Computed values

LDA on r²SCAN+rVV10 geometries predicts that a shorted metal-insulator-metal capacitor with WSi2(110) electrodes and a wurtzite GaN(0001) dielectric (8 cation planes thick, tetragonal WSi2 strained to fit the film, abrupt single-domain model) (remark: the same calculation in HSE06 missed its lab check; the electrode is strained by up to 6.1%; an electrode reconstructed; in GaN, electron barriers came out too high and hole barriers too low) has a Φn (P pointing away from the interface) of 0.33 eV, an electron Schottky barrier height with polarization pointing toward the interface of 1.17 eV, a Schottky barrier for holes ΦBp (P away from the contact) of 1.62 eV and a p-type SBH (polarization into the interface) of 0.78 eV.
optB88-vdW//rev-vdW-DF2 gives splitting of chemisorbed SiBrI3 into adsorbed SiI3 and a bromine adatom on Si-terminated TaSi2(10-12) (remark: the same calculation in rev-vdW-DF2 missed its lab check; further bonds break past the saddle) an ETS − EIS, with the adsorbed reactant as initial state of 0.10 eV and an apparent activation barrier, referenced to the gas-phase reactant of -0.72 eV.
r²SCAN-D4//ωB97X-D3(BJ) gives gaseous Mo(CO)2(PH3)⁺ (doublet, cation of: dicarbonyl(phosphine)molybdenum) (remark: a ground state's spin is unsure) a quartet-state electronic energy with respect to the doublet state of 0.34 eV.
HSE06 on r²SCAN geometries predicts that a Ga atom (bonded to 4 O at 1.79 to 1.87 Å) in amorphous multicomponent oxide with In, Ga and Zn cations in a mole ratio of 1:3:6 (melt-quench model no. 2, without defects) (remark: such values missed their lab check; a learned potential made the glass) has a ⁷¹Ga NMR quadrupolar coupling parameter C_Q of -18.3 MHz.